Compound, Symmetry, Case, Theory, Remark, Result
amorphous oxide of In and Ga in the atomic ratio 1:2, -, "H atom (neighbours Ga at 1.63 Å (which has 4 O), Ga at 1.95 Å (5 O); nearest O at 2.44 and 2.44 Å) at interstitial H (charge -1; as H on metal; nearest metals Ga at 1.6 Å, Ga at 2.0 Å, Ga at 2.9 Å, Ga at 3.0 Å and In at 3.1 Å)", r²SCAN, "such values missed their lab check, which had only other elements; a learned potential made the glass; usually not the lowest form at this charge", ²H C_Q 0.068 MHz; η (EFG) 0.17
Ni2Al3, P-3m1, "iridium diffusion by exchange with a vacancy, Al-site substitutional–vacancy pair, vacancy also on the Al site", r²SCAN, in the lowest pair an atom of Ni has filled the Al vacancy and left its own site empty, "Bader charge of Ir in the lowest-energy configuration -2.28 e; local magnetic moment on Ir in the most stable configuration 0 μ_B; defect-induced volume change upon relaxation, lowest-energy state -8.6 Å^3; shortest Ir-Ni distance in the lowest-energy state 2.50 Å; shortest Ir-Al distance in the lowest-energy state 2.53 Å"
"aqueous conversion of [Ce(P2O7)(H2O)6]⁻ (square antiprismatic, doublet, ligand bound by 2 phosphoryl O) to [Ce(P2O7)(H2O)5]⁻ (capped octahedral, doublet, ligand bound by 2 phosphoryl O)", -, "balanced by liquid water; ligand, in any protonation state: pyrophosphate", LC-ωPBE-D3(BJ)/SMD//B3LYP-D4 with no outer waters, not checked against measurements, standard Gibbs energy difference (products − reactants) at 25 °C -2.5 kJ mol⁻¹
bilayer of GaSe-type GaInS2 (S-Ga-In-S from the bottom) on PtSe2 sliding from AbC AbbA to AbC BccB stacking, -, "anion positions in capital letters, lowest plane first, strained to remove the lattice mismatch", optB86b-vdW, not checked against measurements; sensitive to the choice of valence shells, "interlayer binding energy (in AbC AbbA stacking) 20.53 meV/Å²; sliding barrier per unit cell out of AbC AbbA stacking 25.12 meV per unit cell; sliding barrier normalized by interface area, starting from AbC AbbA stacking 2.100 meV/Å^2; E_barrier for interlayer sliding out of AbC BccB stacking 12.88 meV per unit cell; peak interlayer shear stress (out of AbC AbbA stacking) 486 MPa"
reaction TiI4(g) + 3/2 Si3H8(g) → TiSi2(s) + SiI4(g) + 3 H2(g) + 3/2 SiH4(g), -, -, r2SCAN+rVV10//rev-vdW-DF2, "this method missed its lab check, putting depositions too far uphill", ΔEel for the reaction -0.30 eV; reaction free energy at 200 °C with each gas at 1 bar -1.64 eV; reaction free energy at 300 °C with each gas at 1 bar -1.88 eV; reaction free energy at 400 °C with each gas at 1 bar -2.12 eV
outward diffusion of P at the Si-terminated NbSi2(10-12) surface, -, "1.0 P atoms/nm², from its most stable site up to 2.15 Å deep to that on the surface", RPBE + harmonic transition-state theory on rescaled rev-vdW-DF2 geometries and vibrations, "not checked against measurements; a host atom moved far off its site; metastable, as a structure with a displaced host atom lies over 1 eV lower; the saddle leads to a state with a displaced host atom; almost no barrier, so only a formal rate", log₁₀ rate constant (s⁻¹) at 200 °C 12.6; log₁₀ rate constant (s⁻¹) at 300 °C 12.6; log₁₀ rate constant (s⁻¹) at 400 °C 12.6
Ti diffusion along the Ir(111)/O-terminated α-quartz SiO2(0001) coincidence interface, -, "13:4 coincidence cell, rotation angle 13.9°, SiO2 strained by -0.4% and -0.4%", RPBE, the same calculation in r2SCAN missed its lab check; an idealized interface, energy difference between substitutional Ti and the most stable state of Ti there 0.65 eV; E(Ti_Ir + V_Ir pair) − E(most stable Ti state there) 0.61 eV; energy of the Ti interstitial/interstitialcy relative to the lowest-energy Ti configuration there 0.00 eV
amorphous oxide of In and Zn in the atomic ratio 5:1, -, "In atom (bonded to 5 O at 2.07 to 2.20 Å), pristine, quenched model 5", r2SCAN with semicore states, "such values missed their lab check, which had only other elements; a learned potential made the glass", ¹¹⁵In quadrupolar coupling constant C_Q 137 MHz
substitutional Cu on a top-layer N site of the TiN(100) surface, -, optimized geometry has Cu off its nominal site, rev-vdW-DF2, "this method missed its lab check on pure metals; reference state: run without spin, though it may be magnetic", energy change on moving the impurity to this site from an equivalent site 4.3 Å below the surface -2.79 eV
"WSSe homobilayer with atomic sequence Se-W-S-S-W-Se from the bottom, stacked midway between AbA BcB and AbA CaC", -, "at 2 GPa vertical pressure, sites listed from the bottom up, capitals for anions", HSE06-D3(BJ) on r2SCAN+rVV10 geometries, "not checked against measurements; sensitive to the layer spacing, which this method didn't relax", ΔH relative to AbA BcB 39.62 meV per unit cell
(100) surface of β-ZrF4 with one ZrF4 unit added, -, "ligand transfer F* + B(CH3)3 → CH3* + BF(CH3)2, which hands CH3 to the added Zr atom (originally bonded to 6 F), 1.54 nm² surface cell", HSE06-D3(BJ)//r2SCAN+rVV10, r2SCAN+rVV10 missed its lab check on barriers; a lower path may exist, "intrinsic activation energy (relative to the adsorbed reactant) 0.59 eV; ETS relative to the separated reactants 0.28 eV; ETS − E_products(ads) 0.07 eV; overall energy barrier, desorption included (largest energy rise from any state to any later state) 1.09 eV"
amorphous oxide of In and Ga in the atomic ratio 1:1, -, "O atom (bonded to 1 In and 2 Ga; 2.78 Å from the defect) at an O vacancy holding one H (charge +1; as H on metal; the missing O was bonded to 3 In and 1 Ga; nearest metals Ga at 1.9 Å, In at 2.3 Å, In at 2.6 Å, In at 2.7 Å and Ga at 3.6 Å)", r²SCAN, such values missed their lab check; a learned potential made the glass, ¹⁷O NMR quadrupolar coupling parameter C_Q 6.29 MHz; η (EFG) 0.39
Ti(CH3)Cl3 + AlI3 → TiCl3I + Al(CH3)I2 (gas-phase ligand exchange), -, -, PBE0-D3(BJ)//ωB97X-D3(BJ), not checked against measurements, enthalpy change of the reaction at 298 K -15.4 kJ mol⁻¹
monoclinic ZrO2, P21/c, "Cl on O's site next to Sc on Zr's site, charge 0, on the O site with 3 Zr at 2.05 to 2.16 Å, atom: Cl with 1 Sc at 2.39 Å, 4 Zr at 2.43 to 3.30 Å and 8 O at 2.67 to 3.00 Å, part of the defect", HSE06 ΔSCF on r2SCAN geometries, "such values missed their lab check, which had only other elements", Cl 2p core-level binding energy shift relative to substitutional Cl on the O site in charge state +1 -0.36 eV
HfO2, Pca21, "F on O's site next to Ti on Hf's site, charge 0, spin 1/2, on the O site with 3 Hf at a mean 2.10 Å, about C1 symmetry, nucleus: O with 1 Ti at 2.09 Å and 3 Hf at 2.11 to 2.21 Å, 2.09 Å from the atom with the most spin", HSE06, the electron may be partly the host's own, Fermi contact hyperfine coupling a_iso of ¹⁷O 2.59 MHz; ¹⁷O anisotropic HFCC A_aniso (A∥ = A_iso + 2A_aniso) -1.37 MHz; CQ(¹⁷O) -1.23 MHz; quadrupole asymmetry parameter 0.49; spin density integrated over the atom's Voronoi cell 0.004 electrons; p-orbital spin population in the atom's PAW sphere -0.004 electrons
ordered Hf0.5Zr0.5O2, Pc, "Al_Zr–F_O pair, polar orthorhombic phase, Hf and Zr in alternate (001) planes, charge +1, spin 1/2, on the O site with 2 Hf and 1 Zr at a mean 2.11 Å, about C1 symmetry, nucleus: Al with 5 O at 1.87 to 1.97 Å, part of the defect, 1.89 Å from the atom with the most spin", HSE06, "a lower, rearranged state exists; the isotropic part lacks core polarization", isotropic ²⁷Al HFCC -33.8 MHz; ²⁷Al anisotropic hyperfine constant b (A∥ = a + 2b) 0.85 MHz
interstitial Si near the interface of SiO2 on Si(001) (model 3), -, "4.2 Å into the amorphous SiO2 from interface 1, bonded to 4 O at charge +2, bonded to 3 O + 1 Si at charge 0, Fermi level at the VBM of Si, against Si", HISS, one site in one model; the defect moves or rebonds away from this site; not checked against measurements, "formation energy, charge state +2 3.66 eV; formation energy, charge state +1 3.06 eV; formation energy, charge state 0 3.36 eV"
diffusion of the Si vacancy along the coincidence interface of Si-terminated CoSi2(111) with Ru(0001), -, "surface cell ratio 7:13, misorientation 5.2°, Ru strain ε1 = 2%, ε2 = 2%", r²SCAN, this method missed its lab check; an idealized interface, "defect segregation energy, E_seg, from the CoSi2 bulk to the boundary (negative for attraction) -0.49 eV"
the reaction Ru(cymene)(chd)* → Ru(cyclo[CH2CHCHCHCHCH])(cymene)* + H* on Ru(0001) precovered with 5.0 O per nm², -, "1.59 nm² cell, chd: 1,3-cyclohexadiene, cymene: p-cymene", rev-vdW-DF2, this method missed its lab check on clean surfaces' barriers; any barrier to entering the layer is left out, transition-state energy referenced to the vapor-phase reactant -0.63 eV
Si2H6 on Si-terminated Mo3Si(110) with 8.9 preadsorbed Si atoms per nm², -, surface cell area 1.35 nm², rev-vdW-DF2, this method missed its lab check on clean surfaces; an adsorbate has partly split; it binds differently on the clean surface, adsorption energy difference from the bare surface (positive if weaker) 1.26 eV
the aqueous cleavage of the Si-C bond of Si(OH)2-CH2 in the ring Si(OH)2CH2(SiH2CH2) (a cluster model of SiC or SiCO) by water, -, "3 further explicit waters, in pure water, direct path with no adduct", LC-ωPBE-D3(BJ)/SMD//B3LYP-D4, this method missed its lab check, "complexation free energy at 25 °C (reactant complex minus separated reactants) 15.4 kJ mol⁻¹; Gibbs energy of the transition state relative to the separated reactants (Si-O forms, Si-C breaks and 4 H transfers, 25 °C) 132.4 kJ mol⁻¹; ΔG of the product complex vs. separated reactants (25 °C) -144.9 kJ mol⁻¹"
C on Si's site near the interface of Al2O3 on 4H-SiC(0001), -, "3.4 Å into the 4H-SiC from interface 1, the Si face, (0001), of 4H-SiC against Al2O3, at a site bonded to 4 C", r²SCAN, one site in one model; shallow levels aren't counted, charge state of lowest formation energy for EF from Ev to Ec of 4H-SiC 0.00 e
amorphous SiOCN containing 11 atomic percent hydrogen (modeled as Si40O40N18C10H14), -, "reaction Si-N + CH3OH → Si-OCH3 + H-N of one molecule with one Si-N bond, at one 1.72 Å bond picked for a low transition state, with the attacked Si bonded to 1 O and 3 N, and the leaving N to 1 H and 2 Si at angles of 116° and 116° to the bond, in the product", r2SCAN+rVV10, the glass is a bond-switching model; the attacked bond doesn't fully break, d(Si–N) between the attacked and leaving atoms 1.93 Å; interatomic distance from the attacked Si center to the O of the reacting molecule 1.71 Å; r(O_mol···H_transferred) 2.09 Å; distance between the leaving-group nitrogen and the transferring hydrogen 1.03 Å
clean Cu(111), -, "Cl atom (bonded to W, and to Cu of the surface; one of 2 alike) of intact adsorbed WCl5, surface coverage 1.14 nm⁻²", r2SCAN on r2SCAN+rVV10 geometries, may be in another magnetic state, "ground-state Bader charge of Cl -0.53 e; Bader charge on Cl in the core-hole state, including the charge of the hole -0.02 e; gain in QTAIM electron population of the adsorbate due to the core hole (exaggerates the charge transfer) 0.79"
reaction Ni(iPr-dad)2(g) + 2 H2(g) → Ni(s) + 4 C2H4(g) + 4 HCN(g) + 4 CH4(g), -, "iPr-dad: 1,4-diisopropyl-1,4-diazabutadiene", ωB97M-V with measured sublimation enthalpies, this method missed its lab check, ΔH(298 K) of reaction 4.46 eV
reaction Al(C2H5)(EtCp)* → Al(C2H5)* + (EtCp)* on Al-terminated NiAl(100), -, -, r2SCAN+rVV10//rev-vdW-DF2, "the same calculation in rev-vdW-DF2 missed its lab check; an adsorbate's ring lies on the surface, and has nearly left its metal; no saddle, as the path falls straight to the products; the top lies below the separated reactants or products", Ea along the proposed path (from the adsorbed reactant) -0.07 eV
"aqueous cleavage of the Si-Ge bond of Si(OH)-Ge at a corner of a ten-atom cage cut from silicon and capped with H, as on a (111) face, with Si elsewhere (a cluster model of SiGe) by water", -, "+3 explicit H2O, pure H2O, direct, no adduct", ωB97M-V/C-PCM//B3LYP-D4, this method missed its lab check; the change with temperature is unreliable; ωB97M-V's barriers for Ge and SiGe are far above those from measured etch rates, log10 of the Eyring rate constant per bond (s⁻¹) in pure water at 80 °C -0.7; log10 of the Eyring rate constant per bond (s⁻¹) in pure water at 160 °C 0.2
"extra H₂O molecule, whole or dissociated into two OH groups, in amorphous In-Ga oxide (In:Ga = 1:5)", -, "mean of near-void sites, EF at the CBM, against H₂O vapour", HISS, "a learned potential made the glass; not checked against measurements, and a related check on crystals missed; without dispersion", "E_f for the hydroxyl-pair configuration, charge 0 -0.78 eV; defect formation energy in charge state 0, molecular (undissociated) form -0.40 eV"
the reaction Si3H8* → SiH3SiH2SiH2* + H* on Co/Si-terminated CoSi(100) precovered with 3.4 CH2CHCH2 per nm², -, 1.17 nm² cell, rev-vdW-DF2, "this method missed its lab check on clean surfaces' barriers; the layer rearranges into a higher form than its reference, and a lower one may exist; it may split as it lands", activation energy from the adsorbed reactant 0.06 eV
gas-phase abstraction Ti(N(CH3)2)2Cl2 + SiH3 → Ti(N(CH3)2)2Cl + SiH3Cl, -, -, PBE0-D3(BJ)//ωB97X-D3(BJ), the same calculation in ωB97M-V missed its lab check on activation energies, doublet TS enthalpy relative to isolated reactants (T = 298 K) -4.9 kJ mol⁻¹
OsAl, Pm-3m, "yttrium diffusion by exchange with a vacancy, Os-site substitutional–vacancy pair, vacancy also on the Os site", r²SCAN, not checked against measurements, solute–vacancy binding energy (positive = attractive) 0.27 eV
"I-substituted H/4H-SiC(000-1) (one H atop each outermost C, 12.2 H per nm² replaced)", -, "removal of one surface atom as SiI4(g), 0.98 nm² surface cell", r2SCAN+rVV10, "not checked against measurements; a rebuilt layer, which a real surface needn't reach; an upper bound; on the hexagonally stacked one of this polytype's two terraces", "E_removal (easiest site found, any ligands from the surface) 0.75 eV"